Computed values

Compound & Case & Functional & Remark & Result \\
\hline
vacuum-separated Hf$_{0.5}$Zr$_{0.5}$O$_2$ (001) slab containing 6 cation planes and constructed from the non-centrosymmetric orthorhombic structure (space group Pca2_1) & polar axis c, Hf and Zr in alternate planes, 1×2 cell, with 2 × (OH⁻ added on the positive face and H⁺ added on the negative face), doped with 1 La for Hf and 1 F for O per 53 Å² cell, dopants in the outermost cation layer at the polarization's positive face & r²SCAN+rVV10 & not checked against measurements; sensitive to the arrangement of H; the k-mesh can miss a band edge & IP of the P+ surface 6.82 eV; IP (P⁻ surface) 5.74 eV; electron affinity (EA) on the face with positive polarisation charge 2.76 eV; P− surface electron affinity 1.68 eV; calculated band gap (counting any surface states) 4.1 eV \\
freestanding ZrO$_2$ membrane with (211) faces and 5 cation layers, derived from the antipolar orthorhombic Pbca polymorph & ε$_∥$ = -3% (biaxial), both faces clean, (hkl) in the 10.1 × 5.3 × 5.1 Å setting & r²SCAN+rVV10 & the same calculation in HSE06 missed its lab check; the k-mesh can miss a band edge & E$_{vac}$ − E$_{VBM}$(bulk) averaged over both surfaces 7.01 eV \\
T-phase (P42/nmc) Hf$_{0.5}$Zr$_{0.5}$O$_2$ (001) film with 8 layers of metal ions and vacuum on both sides & top and bottom each with 2 replacement(s) of one O by 2 F per 26 Å² cell, alternating atomic layers of Hf and Zr, (hkl) in the 3.6 × 3.6 × 5.2 Å setting & r²SCAN+rVV10 & the same calculation in HSE06 missed its lab check; it may have no barrier to the lower form; only metastable; the k-mesh can miss a band edge & E$_{vac}$ − E$_{VBM}$(bulk) on the side with the higher vacuum level 8.80 eV; ionisation potential from the bulk valence band maximum at the lower-vacuum-level face 8.76 eV \\